First-principles data

compound, symmetry, system, functional, remark, total spin magnetic moment of the cell [Bohr magnetons], maximum local spin moment [Bohr magnetons]
TlAlI4, P2_1/c, "neutral point defect V_I (site 4 of 4), 24-atom cell", DFT-r2SCAN, -, 1, 0.260
K2UO4, I4/mmm, "V substituting for U, 11.1% V", DFT-PBEsol, -, 1, 0.086
ordered In0.4Ga0.6P, C2, "neutral point defect P_i, 30-atom cell", r2SCAN+rVV10, -, 1, 0.220
In8P3As2Sb3, Cm, "neutral point defect V_In (site 8 of 8), 48-atom cell", DFT-PBEsol, doubtful, 0.179, 0.029
BaLa2FeS5, I4/mcm, "point defect Sb_Fe, 1 in 4", DFT-r2SCAN, -, 11, 3.256
HfZr3S3Se5, Cm, "point defect Bi_Zr (next to 2 S and 4 Se), 1 in 6", r2SCAN+D3(BJ), doubtful, 0.258, 0.031
In7P6Sb, R3m, "neutral P vacancy (site 2 of 6), 42-atom cell", DFT-r2SCAN, "doubtful: the moment doesn't fit the electron count, so bands are partly filled on this k-mesh", 0.625, 0.063
Hf2PtS3Se3, -, "point defect Bi_Se (site 1 of 3) in a sheet, 1 in 9", DFT-PBEsol, doubtful, 0.333, 0.073